PBEsol gives cubic AsIn (space group F$\bar{4}$3m, no. 216) (+4.5% shear strain between [001] and [110]) a lowest optical-branch frequency at the BZ center (negative for an imaginary mode) of 205.8 cm^-1.
SevenNet-0 (machine-learned potential) gives AuI$_6$K$_2$Tl (space group P4/mmm, no. 123) a lowest optical-branch frequency at the BZ center (negative for an imaginary mode) of -39.69 cm^-1.
PBEsol gives AlB$_3$N$_2$P$_2$ (space group P3m1, no. 156) a lowest optical-branch frequency at the BZ center (negative for an imaginary mode) of 131.6 cm^-1.
LDA gives GaS (space group R$\bar{3}$m, no. 166) (+2.4% biaxial strain in the (0001) plane) a lowest optical-branch frequency at the BZ center (negative for an imaginary mode) of 72.89 cm^-1.
PET-OMat-S (machine-learned potential) predicts that ordered Ge$_{0.25}$Si$_{0.75}$O$_2$ (space group Immm, no. 71) (+2.25% shear strain between [010] and [100]) has a lowest optical-branch frequency at the BZ center (negative for an imaginary mode) of 182.9 cm^-1.
SevenNet-0 (machine-learned potential) predicts that Li2SbNbO6 (space group Amm2) has a lowest optical-branch frequency at the BZ center (negative for an imaginary mode) of 51.14 cm^-1.
MACE-MPA-0 (machine-learned potential) gives HfTa (space group P4/mmm) a lowest optical-branch frequency at the BZ center (negative for an imaginary mode) of 67.51 cm^-1.
PET-OMat-S (machine-learned potential) predicts that Co$_3$Ni$_3$Ru$_2$ (space group P$\bar{4}$m2, no. 115) has a lowest optical-branch frequency at the BZ center (negative for an imaginary mode) of 133.8 cm^-1.
LDA gives a two-dimensional crystal of SeSn (+1.2% biaxial strain in its plane) a lowest optical-branch frequency at the BZ center (negative for an imaginary mode) of 39.86 cm^-1.
LDA predicts that α-OPb (+2.25% biaxial strain in the (001) plane, other dimensions held) has a lowest optical-branch frequency at the BZ center (negative for an imaginary mode) of 82.83 cm^-1.
PBEsol predicts that rocksalt MgO (+2.4% biaxial strain in the (001) plane, other dimensions held) has a lowest optical-branch frequency at the BZ center (negative for an imaginary mode) of 321.9 cm^-1, an ε$_∞$ (isotropic average) of 3.229, a direction-averaged n(0) of 1.797 and a birefringence (n$_e$ − n$_o$) of -0.017. In the lab, unstrained MgO (Fm-3m) shows a refractive index of 1.736 (mean index). In the lab, unstrained MgO (cubic, Fm-3m) shows an electronic permittivity of 2.964.
PET-OMat-S (machine-learned potential) gives CoFe$_2$Mn (space group Cmcm, no. 63) a lowest optical-branch frequency at the BZ center (negative for an imaginary mode) of 145.5 cm^-1.